MgY$_{2}$GeO$_{6}$ [R$\bar{3}$, no. 148] | MS1 | volume per atom 11.0 A^3/atom
VZr$_{2}$Se$_{2}$S$_{4}$ [C2/m, no. 12] | r2SCAN+D3(BJ) | N(E) within ~0.4 eV of E$_{F}$ 0.322 states/eV per atom | spin polarization around the Fermi energy 74.60 % | maximum zone-centre vibrational frequency of the computational cell 327.3 cm-1 | largest single-site spin moment (m$_{max}$) 1.171 Bohr magnetons
CrNbWN$_{3}$ [P3m1, no. 156] | PBEsol (remark: not the ground state; doubtful) | volume per atom 9.6 A^3/atom
Ag$_{2}$InSnSb$_{2}$ [R3m, no. 160], -0.75% uniaxial deformation along [0001] | HSEsol | N(E) within ~0.2 eV of E$_{F}$ 0.289 states/eV per atom | strain energy 0.154 meV atom⁻¹ | applied uniaxial stress (σ > 0 for tension) -0.266 GPa
Mg2AgPtSb2 [P-4m2] | PET-OMAD-S (machine-learned potential) | K$_{0}$ 72 GPa
HfGeO4 [I41/a] | r2SCAN | minimum optical phonon frequency ω$_{min}$ at the Γ point (imaginary modes negative) 143.5 cm-1 | average electronic part of the relative permittivity 4.338 | isotropically averaged refractive index n(λ → ∞) 2.083 | birefringence Δn (n$_{e}$ − n$_{o}$) -0.059
hexagonal Pd$_{2}$Ge | AM05 | N(E) within ~0.4 eV of E$_{F}$ 0.244 states/eV per atom
SnPbGe2Te6 [P312], +1% biaxial strain in the (0001) plane | LDA | minimum optical phonon frequency ω$_{min}$ at the Γ point (imaginary modes negative) 11.35 cm-1
HfMoGe [Pnma, no. 62], +3% isotropic strain within the (100) plane | SevenNet-l3i5 (machine-learned potential) | volume per atom 17.7 A^3/atom
Pb$_{2}$CdSnTe$_{4}$ [R$\bar{3}$m, no. 166] | rSCAN (remark: doubtful: it includes the strain energy of another functional's geometry) | E$_{f}$ -0.41 eV per atom
Si3C [P-3m1], +3% uniaxial strain along [11-20] | r2SCAN (remark: without LO-TO splitting) | ω$_{max}$(Γ) 741 cm-1
CaSbO$_{2}$Cl [P2$_{1}$/m, no. 11], +1% isotropic strain within the (001) plane | PET-MAD-S 1.6 (machine-learned potential) | strain energy 1.033 meV atom⁻¹ | mean in-plane normal stress in the tension-positive convention 0.857 GPa
LuSc2N [R-3m] | MACE-MPA-0 (machine-learned potential) | G$_{Hill}$ 41.86 GPa | VRH-averaged elastic modulus E 107.9 GPa | elastic tensor component C$_{11}$ 181.3 GPa | elastic tensor component C$_{12}$ 66.12 GPa | elastic tensor component C$_{13}$ 32.23 GPa | elastic tensor component C$_{33}$ 153.6 GPa
Sr2AlTaO6 [Fm-3m], on the lattice of Ba2AlTaO6 | HSE06 | calculated band-gap energy 5.11 eV
CsK$_{2}$Br$_{3}$ [I4/mmm, no. 139] | rev-vdW-DF2 (remark: without LO-TO splitting) | ω$_{max}$(Γ) 123 cm-1
Mg$_{2}$ZnCd$_{2}$O$_{5}$ [Imm2, no. 44] | HISS | calculated band-gap energy 3.06 eV
V$_{3}$O$_{4}$ [I4/mmm, no. 139] | r2SCAN (remark: doubtful) | net spin moment 0.33 μB per atom
Hf$_{4}$GaC$_{2}$Se [P$\bar{6}$m2, no. 187] | PBEsol | minimum optical phonon frequency ω$_{min}$ at the Γ point (imaginary modes negative) 64.47 cm-1 | phonon-induced electrical resistivity parallel to the basal plane at 300 K 14.61 uOhm cm | phonon-limited electrical resistivity ρ$_{c}$ at 300 K 32.83 uOhm cm | electron-phonon interaction constant lambda 0.194 | electron mean free path (EMFP) at 300 K 15.54 nm
Ta$_{2}$CrRu [P4/mmm, no. 123] | optB88-vdW | volume per atom 15.3 A^3/atom
SnBr$_{2}$I$_{2}$ [C2/c, no. 15], external pressure of 1.5 GPa | SevenNet-0+D3(BJ) (machine-learned potential) | minimum optical phonon frequency ω$_{min}$ at the Γ point (imaginary modes negative) 20.91 cm-1
tantalum pentoxide (Ta$_{2}$O$_{5}$) [Pmmn, no. 59], +2% strain along [001], no Poisson relaxation | PET-MAD-S 1.6 (machine-learned potential) | strain energy 5.762 meV atom⁻¹ | applied uniaxial stress (σ > 0 for tension) 6.166 GPa
WN [P63/mmc] | HSE06 (remark: doubtful: it includes the strain energy of another functional's geometry) | relative energy E$_{rel}$ (reference: Cm structure) 200.6 meV atom⁻¹
Sc$_{4}$C$_{2}$SbP [P$\bar{6}$m2, no. 187] | PET-OMat-S (machine-learned potential) (remark: without LO-TO splitting) | ω$_{max}$(Γ) 528 cm-1
BaSBr [Immm, no. 71] | HSE06 | volume per atom 35.7 A^3/atom